Cs2HgF4 [I4/mmm], S atom occupying a F lattice site (next to 1 Hg), biaxially strained by -1.5% in the ordered crystal's own (001) plane, 1 out of 20
functional: r²SCAN
remark: doubtful: it includes the strain energy of another functional's geometry
substitution energy E_sub: 4.8 eV

MgTa2O6 [P42/mnm], Mo substituting for Ta, 1 in 8
functional: LDA
remark: doubtful: it includes the strain energy of another functional's geometry
substitution energy E_sub: 4.0 eV

Ga2O3 [Ia-3], F substituting for O, 1 in 24
functional: WC
remark: doubtful: it includes the strain energy of another functional's geometry
substitution energy E_sub: 0.5 eV

PbSi5C6 [Cm], Ge atom occupying a Si lattice site (site 3 of 5), substituted fraction x = 1/10
functional: GGA-PBEsol
substitution energy E_sub: 1.0 eV

alpha-KHF2 [I4/mcm], Rb atom occupying a K lattice site, substituted fraction x = 1/8
functional: LDA
substitution energy E_sub: 0.1 eV

trigonal Se [P3221], Cl substituting for Se, 1 in 27
functional: PBE+D3(BJ)
remark: doubtful
substitution energy E_sub: 0.3 eV

SnSiC2 [P3m1], P atom occupying a Si lattice site (site 1 of 3), substituted fraction x = 1/9
functional: GGA-PBEsol
substitution energy E_sub: 1.8 eV

In2AlAs2Sb [P3m1], Si atom occupying a Sb lattice site, biaxially strained by -1.6% in the ordered crystal's own (0001) plane, 1 out of 4
functional: r²SCAN
remark: doubtful: it includes the strain energy of another functional's geometry
substitution energy E_sub: 0.6 eV

tetragonal WSi2 [I4/mmm], Mo atom occupying a W lattice site, (001)-oriented, in-plane biaxial strain of -3.6%, 1 of 9 sites doped
functional: GGA-PBEsol
substitution energy E_sub: -0.5 eV

C15 SrPt2, Au atom occupying a Pt lattice site, substituted fraction x = 1/16
functional: GGA-PBE
substitution energy E_sub: 0.4 eV

InAlO3 [R32], W atom occupying an In lattice site, substituted fraction x = 1/8
functional: vdW-DF-cx
remark: doubtful: it includes the strain energy of another functional's geometry
substitution energy E_sub: 1.7 eV

InAuSb2 [P3m1], Ga atom occupying an Au lattice site, substituted fraction x = 1/9
functional: GGA-PBEsol
substitution energy E_sub: -0.6 eV

TaSn2Se6 [P-3m1], Bi atom occupying a Sn lattice site, substituted fraction x = 1/8
functional: rev-vdW-DF2
remark: doubtful: it includes the strain energy of another functional's geometry
substitution energy E_sub: 0.8 eV

Ge3Si3N8 [P-6], Sb atom occupying a Si lattice site, substituted fraction x = 1/6
functional: GGA-PBEsol
substitution energy E_sub: 6.3 eV

In4GaAlAs6 [P3m1], Si atom occupying an In lattice site (site 3 of 4), substituted fraction x = 1/12
functional: rSCAN
remark: doubtful: it includes the strain energy of another functional's geometry
substitution energy E_sub: 1.2 eV

SiP, As atom occupying a P lattice site (site 2 of 3) in a sheet, substituted fraction x = 1/18
functional: r²SCAN
remark: doubtful: it includes the strain energy of another functional's geometry
substitution energy E_sub: 0.1 eV

famatinite-type Cu3AsSe4, Mn atom occupying a Cu lattice site (site 1 of 2), substituted fraction x = 1/12
functional: GGA-PBEsol
substitution energy E_sub: 0.0 eV

CaZn2Sb2 [P-3m1], Bi atom occupying a Ca lattice site, substituted fraction x = 1/6
functional: r²SCAN
remark: doubtful: it includes the strain energy of another functional's geometry
substitution energy E_sub: 3.6 eV

WMoS4 [P-6m2], Sb atom occupying a W lattice site, substituted fraction x = 1/4
functional: PET-OMAD-S+D3(BJ) (machine-learned potential)
substitution energy E_sub: 5.5 eV

W2SSeTe2 [P3m1], Cl substituting for Te (site 1 of 2), 1 in 8
functional: PET-OMAD-S (machine-learned potential)
remark: doubtful: it includes the strain energy of another functional's geometry
substitution energy E_sub: 0.1 eV

rock-salt ScS [Fm-3m], Br substituting for S, 1 in 16
functional: MACE-MPA-0 (machine-learned potential)
substitution energy E_sub: 2.0 eV

Ga2SeS [P-6m2], Cd substituting for Ga (next to 1 Ga and 3 S), 1 in 16
functional: MACE-MPA-0+D3(BJ) (machine-learned potential)
substitution energy E_sub: 0.8 eV

TiNbSi4 [C2], Ta substituting for Ti, 1 in 5
functional: GGA-PBEsol
substitution energy E_sub: 1.0 eV

In4TeSe2S [P3m1], P substituting for Te, 1 in 4
functional: SevenNet-0+D3(BJ) (machine-learned potential)
substitution energy E_sub: 0.8 eV